First-principles data

TaW5 (C2/m, no. 12)
functional: r²SCAN
ΔEf: -0.1 eV atom⁻¹

MgAl2O4 (R3m)
functional: r²SCAN
ΔEf: -3.2 eV atom⁻¹
measured: MgAl2O4 (spinel, Fd-3m): formation enthalpy -2300.3 kJ/mol (298 K, assessed for consistency with phase equilibria)

TiPtZn (P-62m, no. 189)
functional: r²SCAN
ΔEf: -0.8 eV atom⁻¹

cuprous tetrafluoroborate (P21/c, no. 14)
functional: r²SCAN
ΔEf: -2.4 eV atom⁻¹

KBiZnTe3 (P21/m)
functional: r2SCAN+rVV10
ΔEf: -0.6 eV atom⁻¹

TeS (P1)
functional: r2SCAN+rVV10
ΔEf: 0.0 eV atom⁻¹

K4BiNp3S8 (R-3m, no. 166)
functional: r2SCAN+rVV10
ΔEf: -1.7 eV atom⁻¹

ScMg2Rh (P4mm, no. 99)
functional: r²SCAN
ΔEf: -0.5 eV atom⁻¹

LaAu2As2 (I4/mmm)
functional: r²SCAN
ΔEf: -0.6 eV atom⁻¹

Ca3Pt3Al8 (C2/m, no. 12)
functional: r²SCAN
ΔEf: -0.8 eV atom⁻¹

C30H22N8O2 (P-1, no. 2)
functional: r2SCAN+rVV10
ΔEf: 0.0 eV atom⁻¹

C24H28O11S2 (C2, no. 5)
functional: r2SCAN+rVV10
ΔEf: -0.4 eV atom⁻¹

Rb2NpCl2F4 (C2/m)
functional: r2SCAN+rVV10
ΔEf: -3.1 eV atom⁻¹

KTlPo2 (I4/mcm, no. 140)
functional: r2SCAN+rVV10
ΔEf: -0.5 eV atom⁻¹

Li2Ba2CeO5 (C2/m, no. 12)
functional: r²SCAN
ΔEf: -2.9 eV atom⁻¹

Sc3Bi2Se (Fddd)
functional: r²SCAN
ΔEf: -1.1 eV atom⁻¹